Calculated properties

Formula, Case, Method, Remark, Result
p(2×2) buckled-dimer model of the bare Si₀.₅Ge₀.₅(100) surface, "one impact of a neutral 50 eV Ar atom, off-normal angle 75°, line of incidence missing Ge at 1.4 Å below the top by 1.37 Å and Si at 0.9 Å below the top by 1.78 Å, substrate at 0 K, at the time of maximum projectile force", r²SCAN molecular dynamics, "one trajectory, not a mean", "force on the projectile 13.4 eV/Å; distance from the projectile to the nearest Ge atom 1.91 Å; depth of the projectile (below the host's highest atom, negative above it) 0.20 Å; kinetic energy of the projectile 43.89 eV"
bare (100) face of Si with tilted dimers in p(2×2) periodicity, "one impact of a neutral 50 eV Ar atom, 0° incidence, line of flight 1.31 Å from Si located 0.7 Å under the top and 0.90 Å from Si located 1.4 Å under the top, surface temperature 0 K, at the frame of greatest force on the projectile", r²SCAN molecular dynamics, "one trajectory, not a mean", force on the projectile 44.9 eV/Å; distance from the projectile to the nearest Si atom 1.46 Å; kinetic energy of the projectile 16.05 eV
bare W(110), "one impact of a neutral 25 eV O atom, incident along the normal, on a line that passes 0.87 Å from W at the top and 0.84 Å from W 2.1 Å below the top, slab at 0 K, at the moment of the greatest force on the projectile", r²SCAN molecular dynamics, "one trajectory, not a mean", "force on the projectile 89.3 eV/Å; distance from the projectile to the nearest W atom 1.26 Å; depth of the projectile (below the host's highest atom, negative above it) -0.80 Å; kinetic energy of the projectile 13.88 eV"
restructured form of amorphous SiO₂ with F, "one impact of a neutral 25 eV Kr atom, perpendicular impact, aimed 0.56 Å laterally from a F atom 1.4 Å beneath the top and 0.92 Å from a Si atom 2.3 Å beneath the top, 0 K slab, at the instant of greatest force on the projectile", r²SCAN molecular dynamics, "one trajectory, not a mean; a learned potential made the glass", force on the projectile 17.1 eV/Å; distance from the projectile to the nearest F atom 1.84 Å